At the HSE level, the (201) face of orthorhombic Ag₃VSe₂S₂ (Cmm2, no. 35) (terminated by V over 2 S, from the bulk band edges) shows an IP of 4.94 eV.